amorphous HfO₂ surface with an OH density of 6.7 nm⁻², reaction SiMe3(NEt2) → SiMe3* + NEt2* (with one of the surface's OH pulled off it and onto the Si, so that the unit has no bond to the surface; SiMe3(NEt2) = (diethylamino)trimethylsilane), 1.19 nm² surface unit cell / r2SCAN+rVV10 (remark: this method missed its lab check on barriers; one patch of a glass that a learned potential made) / reaction barrier from the adsorbed state 1.57 eV / ΔE‡ relative to the separated reactants 0.46 eV
pristine (100) surface of TiN, reaction C2H6ClSi* → CH3* + CH3ClSi* at a full inhibitor layer of dichlorodimethylsilane (bound by SiMe2Cl2 → SiC2H6Cl* + Cl*; 1.7 per nm²), 1.78 nm² surface unit cell / r2SCAN+rVV10 (remark: this method missed its lab check on layers' densities and losses) / reaction barrier 1.72 eV